Task: estimate the r²SCAN on r²SCAN+rVV10 geometries result for Sc in place of Al paired with a vacancy of N at the 180° domain wall on (10-10) in wurtzite AlN (the zigzag inversion boundary IDB*, charge +1, defect at (0.333, 0.667, 0) and (-0.333, 0.333, 0) of the non-polar parent's cell, one defect per 185 Å² of wall) (remark: not checked against measurements; uncorrected for its images' field, which can attract the wall).
Answer: defect-to-DW binding energy (positive means attraction) 0.333 eV and magnitude of the defect energy difference between the two domains 0.000 eV